We ran evGW0@r²SCAN on intermetallic SrLiBi (P-6m2, #187) and found that its theoretical band gap is 0.93 eV. We ran r²SCAN50+SOC on strontium thallium gallium phosphide (SrTlGaP2) (C2/m, #12) (remark: doubtful) and found that its theoretical band gap is 2.24 eV.